First-principles data

RPBE//rev-vdW-DF2 run on the reaction Rh(EtCp)(chd)* → Rh(cyclo[C(CHCH3)CHCHCHCH])(chd)* + H* on Rh(211) precovered with 11.2 H per nm², 1.78 nm² cell, chd: 1,3-cyclohexadiene (remark: it binds differently on the clean surface) finished: transition-state energy relative to that on the clean surface, both referenced to the gas phase = 0.67 eV
HSE06 run on near-interfacial V_O center in the Al2O3 (amorphous)/β-Ga2O3(-201) stack, 1.0 Å into the amorphous Al2O3 from interface 2, total charge 0, reaction: the O vacancy + H2 → 2 H on its cations (remark: one path at one site in one model; not checked against measurements) finished: relative energy of the initial state (zero: separated neutral site and H2 gas molecule) = 0.51 eV, E_TS − E(site⁰) − E(H2, gas) = 1.58 eV, formation energy of the final state from the neutral site and gas-phase H2 = -1.31 eV
HSE06 ΔSCF on r2SCAN+rVV10 geometries run on pristine (0001) facet of β-phase Si3N4, N atom (in C6H18N3Si; bonded to 2 C and Si) of reacted SiH(NMe2)3 (split into C6H18N3Si (on N and Si) and H (on N)), θ = 0.67 nm⁻² (remark: its lab check passed, but had no case like this; the surface is metastable, as it has a lower form; other products may be lower) finished: N 1s core-level binding energy (CLBE, from the surface's pre-adsorption vacuum level, aligned to one measured peak) = 403.88 eV, nitrogen 1s core-electron binding energy shift (ΔCEBE) from the same level in the substrate = 1.22 eV
rev-vdW-DF2 run on near-surface diffusion of atomic N into the Mo(111) slab, θ_N = 5.8 nm⁻² (3 atoms/cell), least-bound atom, IS: lowest subsurface minimum at depth ≤ 2.15 Å, FS: lowest minimum at depth 2.15–4.3 Å, rest of the adlayer still adsorbed (remark: not checked against measurements) finished: overall electronic energy barrier (w/o ZPVE) = 1.56 eV, shift in activation energy due to zero-point vibrations = -0.02 eV, frequency prefactor evaluated at 300 °C = 7.6e+12 s⁻¹
PBEsol ΔSCF on r2SCAN+rVV10 geometries run on α-cristobalite SiO2(101) surface with 4.9 single silanol groups per nm², surface O atom (bonded to Si, and to Si of the adsorbate; 0.1 Å above the adsorbate-free surface's top heavy atom) beside the adsorbed product of the step O-SiH2(NEt2)* + O3 → O-SiH(NEt2)(OOOH)* (earlier: SiH2(NEt2)2 binds at O-H and loses NEt2 as HNEt2), θ = 0.61 nm⁻² (remark: its lab check passed, but had no case like this; the product may have lower forms) finished: O 1s core-level binding energy (CLBE, from the surface's pre-adsorption vacuum level, aligned to one measured peak) = 538.03 eV, oxygen 1s core-electron binding energy shift (ΔCEBE) from the same level in the substrate = 0.09 eV
PBEsol on HSE06 geometries run on baddeleyite-type hafnium dioxide, (V_O + W_Hf) complex, charge -1, spin 3/2, on the O site with 3 Hf at a mean 2.08 Å, about C1 symmetry, nucleus: Hf with 7 O at 2.05 to 2.25 Å, 3.31 Å from the atom with the most spin (remark: hardly checked against measurements for such a metal; the isotropic part lacks core polarization) finished: ¹⁷⁷Hf Fermi contact hyperfine interaction = 7.15 MHz, ¹⁷⁷Hf anisotropic hyperfine parameter b (A∥ = a + 2b) = -0.19 MHz
B3LYP-D4/C-PCM with no outer waters run on monoanion [WO2(C6H5O3)(OH)2]⁻ in water solution, distorted octahedral, singlet, ligand bound by 1 carbonyl O and 1 phenolic O; ligand, in any protonation state: maltolate finished: W–O bond length to the phenolic donor = 2.127 Å, length of the W–O bond to the ligand's carbonyl group = 2.330 Å, bond distance between tungsten and the oxo oxygen = 1.752 Å, W–O(hydroxide) bond distance = 1.976 Å
PBE0-D3(BJ) on r2SCAN+rVV10 geometries run on phosphosilicate glass (PSG) with P:Si = 1:8 (Si32P4O74 model), reaction Si-O + CH3OH → Si-OCH3 + H-O of one molecule with one Si-O bond, one 1.63 Å bond chosen for a low-energy saddle point, first coordination shell 4 O around the attacked Si and 1 P + 1 Si around the leaving O, whose bond angle is 155° (remark: the same calculation in r2SCAN+rVV10 missed its lab check on reaction energies; the glass is a bond-switching model) finished: energy of the product minus that of the free molecule plus the empty glass = -0.31 eV
r2SCAN run on self-trapped holes (a peroxide at charge +2) in amorphous InGaZnO4 (cooled at 3 K/ps), on atoms within a few Å of an O site at the top of the valence band, originally bonded to Ga at 1.86 Å, Zn at 2.01 Å, Ga at 2.08 Å, Zn at 2.16 Å (remark: a learned potential made the glass; not checked against measurements, and a related check on crystals missed; a single hole may be bound too weakly; one site in one model; includes a lasting rearrangement of the glass) finished: trap depth E_c − E_t (+/2+) = 1.24 eV, trap level E_t − E_v (+/2+) = 0.21 eV
DD-PBE0 on HSE06 geometries run on hexagonal lanthanum(III) oxide, (O_i + Zr_La) complex, spin-1/2 center with charge +2 and roughly C1 symmetry finished: total spin population on the La atoms = -0.01 electrons, total spin population on the O atoms = 1.02 electrons, total spin population on the Zr atoms = -0.01 electrons
PBEsol run on otherwise hydrogen-saturated 2×1 silicon (001) surface, band of the rock of GeH2 bonded to two Ge (mixed with the rock of GeH3 bonded to Ge; one mode per cell) at the reacting site after the step Ge2H6(g) → Ge2H5* + H* (at the two atoms of one dimer (bare Ge and bare Ge)), supercell cross-section 2.4 nm² (remark: not checked against measurements; the product may have lower forms; rough, from few k-points) finished: in-plane IR intensity per cell (x + y) = 4.7 km/mol
r2SCAN with half a core hole run on amorphous In-Ga-Zn oxide (In:Ga:Zn = 3:1:1), O atom (neighbours Ga at 1.85 Å (which has 4 O), Ga at 1.88 Å (5 O), Ga at 1.99 Å (5 O)), defect-free, quenched sample 7, 1 eV broadening, energy scale calibrated to ZnO's measured peak (remark: such values missed their lab check; a learned potential made the glass) finished: photon energy at which the O K-edge absorption cross section first reaches 0.25 Mb = 532.45 eV, E_centroid (O K-edge XAS, 528–548 eV) = 539.31 eV, E_peak (O K-edge XAS, peak 1 of 2) = 535.2 eV, position of the 2nd of 2 oxygen K-edge absorption peaks = 540.9 eV
rev-vdW-DF2 run on CH3CH2CH2C adsorbed on Al-terminated Ni2Al3(10-11) finished: shortest C–Al bond length between adsorbate and surface = 2.06 Å, longest C-C bond length in the adsorbate = 1.55 Å
r2SCAN+rVV10 run on a single Al adatom at an A step (with a square microfacet), with Mg in every second site of its edge, of Al(111) (remark: the adatom is metastable, as it's lower once it enters or rearranges the surface; the added element's arrangement is assumed) finished: nearest-neighbour distance to Al at the foot of the step = 2.67 Å, magnitude of the Hirshfeld-partitioned spin moment at the step foot = 0.00 μ_B
r2SCAN + T-matrix run on monoclinic gallia, W_Ga center, Ga(oct) site, q = +2, 1 unpaired electron (remark: not checked against measurements; the defect's scattering is probably a little low; a charged defect's resonance can depend on the cell's size; leaves out scattering by the defect's spin or reorientation) finished: first (lowest) phonon-scattering resonance frequency, from phase shifts, whether sharp or broad = 2.4 THz
PBEsol on r2SCAN geometries run on interstitially incorporated Si in amorphous ZrB2, largest-void insertion with ionic relaxation, mean of the per-site values (remark: the same calculation in r2SCAN missed its lab check; a learned potential made the glass; other atoms move most in some hops; single hops understate the barrier to diffusion) finished: smallest single-jump activation barrier = 1.70 eV, solution energy at the saddle point of the lowest-barrier hop, relative to bulk Si = 1.69 eV